DFT results

Compound, Symmetry, Case, Functional, Result
(110) NiCu2 surface, "Fm-3m, #225", slab thickness = 5.6 Å, r2SCAN, mean distance to the nearest neighbour 2.308 Å; distance between the film's outermost nuclei 3.998 Å; shortest distance between two atoms 2.284 Å
(100) In3Al2As2Sb3 surface, "Imm2, #44", slab thickness = 6.7 Å, PBE, mean distance to the nearest neighbour 2.669 Å; distance between the film's outermost nuclei 5.252 Å; shortest distance between two atoms 2.472 Å
ZnTe, -, "film with its surfaces parallel to the (10-10) planes, about 11 Å thick, with sulfur in place of the outermost tellurium", PBEsol, mean distance to the nearest neighbour 2.448 Å; height between the outermost atoms 8.007 Å; distance from a replaced site to the nearest atom of the rest of the film 2.219 Å
(100) FeNi6 surface, "C2/m, #12", slab thickness = 4.1 Å, PBE, mean distance to the nearest neighbour 2.407 Å; distance between the film's outermost nuclei 3.291 Å; shortest distance between two atoms 2.386 Å